DFT results

Ti9Se2 (Pbam), (010) surface, 7.7 Å film | DFT-PBEsol | electron work function 3.87 eV
WSi2, (001) film, about 12 Å thick, with As for the outermost Si | DFT-PBE | electron work function 4.94 eV
cubic Na3Au (Fm-3m, No. 225) | DFT (r2SCAN) | heat of formation -0.18 eV/atom
orthorhombic ordered Sn0.5Si0.5O2 (Cmmm, No. 65), (010) surface plane, thickness t = 13.0 Å | DFT-PBE | mean nearest-neighbour distance 1.868 Å | slab thickness between the outermost nuclei 12.24 Å | shortest interatomic distance d_min 1.765 Å
monoclinic ordered NiGe0.5Si0.5 (P2_1/m, No. 11) | DFT-PBE | density of states N(E) averaged over approximately EF ± 0.4 eV 0.324 states/eV per atom
hexagonal SnMoSe4 (P-6m2, No. 187) | rev-vdW-DF2 | density of states N(E) averaged over approximately EF ± 0.4 eV 0.320 states/eV per atom
calcite-type AlBO3, substitutional zinc impurity at the boron site, 1 in 8 | DFT-PBE | substitution energy 6.29 eV
tetragonal MoCu2Al (P4/mmm, No. 123), (110) surface plane, thickness t = 7.9 Å | PET-OMAD-S (machine-learned potential) | surface energy per unit area 1.70 J m⁻²
B20 CoSi (P2_13, No. 198), (001) surface plane, thickness t = 8.9 Å | DFT (LDA) (remark: doubtful: it includes the strain energy of another functional's geometry) | surface energy per unit area 2.37 J m⁻²
trigonal TiS2 (P-3m1, No. 164), nanosheet, 3 monolayers | DFT (LDA) | electron work function 6.08 eV
NaCl-type BaTe, (110) surface plane, thickness t = 4.9 Å | DFT-PBEsol | mean nearest-neighbour distance 3.283 Å | slab thickness between the outermost nuclei 2.408 Å | shortest interatomic distance d_min 3.283 Å
tetragonal AgCuIn2S4 (I-4, No. 82), (100) surface plane, thickness t = 5.6 Å | hybrid DFT (HSE06) | calculated band gap 1.65 eV
rock-salt HfC (Fm-3m), (001) surface, 9.3 Å film | RPBE | density of states N(E) averaged over approximately EF ± 0.2 eV 0.151 states/eV per atom
tetragonal ordered SrZr0.5Ti0.5O3 (I4/m, No. 87), substitutional chlorine on the oxygen site (Cl_O) (6-fold site), on 1 of 24 sublattice sites | DFT-PBEsol | length of lattice vector a 5.610 Å | lattice parameter c 8.322 Å | average bond length at the dopant site (2 nearest neighbors) 2.395 Å | change in cell volume per atom 2.930 %
cubic CaCl2 (Fm-3m, No. 225) | PET-MAD-S 1.6+D3(BJ) (machine-learned potential) | heat of formation -2.79 eV/atom; vs expt.: CaCl2 (hydrophilite, Pnnm): formation enthalpy -795.8 kJ/mol (298.15 K)
hexagonal CdZnPF (P-6m2, No. 187), (11-20) surface plane, thickness t = 8.1 Å | revPBE (remark: doubtful: it includes the strain energy of another functional's geometry) | surface energy per unit area 0.11 J m⁻²